We ran r2SCAN meta-GGA on an In atom (bonded to 5 O; to 6 O without the defect; 2.41 Å from the defect) at an O vacancy (charge 0; the missing O was bonded to 3 In and 1 Ga; nearest metals In at 1.7 Å, Ga at 1.8 Å, In at 2.4 Å, In at 2.6 Å and Zn at 3.3 Å) in low-density a-InGaZnO4 model with ρ = 5.53 g·cm⁻³ (remark: such values missed their lab check, which had only other elements; a learned potential made the glass) and found that its ¹¹⁵In NQCC (C_Q) is -201 MHz and its electric field gradient asymmetry parameter is 0.51. We ran HSE06 on r2SCAN geometries on an In atom (bonded to 5 O; 3.15 Å from the defect) at an O vacancy holding two H (charge 0; as two H on metals; the missing O was bonded to 2 In and 1 Ga; nearest metals Ga at 1.9 Å, In at 2.1 Å, In at 2.2 Å, Ga at 3.6 Å and In at 3.7 Å) in amorphous In-Ga oxide (In:Ga = 1:1) (remark: such values missed their lab check, which had only other elements; a learned potential made the glass) and found that its ¹¹⁵In NQCC (C_Q) is -245 MHz. We ran LAK on r2SCAN geometries on an In atom (bonded to 5 O; to 4 O without the defect; 2.62 Å from the defect) at an O vacancy (charge 0; the missing O was bonded to 2 In and 1 Zn; nearest metals In at 2.0 Å, Zn at 2.1 Å, In at 2.6 Å, In at 2.7 Å and Ga at 3.4 Å) in amorphous indium gallium zinc oxide with an atomic ratio of In:Ga:Zn = 3:1:1 (remark: such values missed their lab check, which had only other elements; a learned potential made the glass; it may ionize in a larger cell) and found that its ¹¹⁵In NQCC (C_Q) is -205 MHz. We ran HSE06 on r2SCAN geometries on an In atom (bonded to 6 O; 3.56 Å from the defect) at interstitial H (charge -1; as a hydroxyl; nearest metals Ga at 2.7 Å, Zn at 2.7 Å, In at 2.9 Å, In at 2.9 Å and In at 3.1 Å) in amorphous indium gallium zinc oxide with an atomic ratio of In:Ga:Zn = 2:2:1 (remark: such values missed their lab check, which had only other elements; a learned potential made the glass; metals trap two of the electrons, and in HSE06 such forms are almost never as stable as charge +1) and found that its ¹¹⁵In NQCC (C_Q) is 215 MHz.